formula & symmetry & case & theory & remark & result & experiment \\
\hline
HfSiO4 & I41/amd & P on Si's site next to P on Si's site & DFT (r2SCAN) & some electrons of P_Si–P_Si(-4) may be the host's own; P_Si–P_Si(-4) may not be converged; some electrons of P_Si–P_Si(-6) may be the host's own; P_Si–P_Si(-6) may not be converged; the host may rearrange around P_Si–P_Si(-6) & transition level above valence band (-4/-6) 5.91 eV & - \\
zinc-blende CdS & - & (100) surface plane, terminated by a half-occupied layer of Cd, with S beneath, from the bulk band edges & DFT (r2SCAN) & - & electron affinity 4.29 eV & CdS (P63mc): electron affinity 4.5 eV (n-type) \\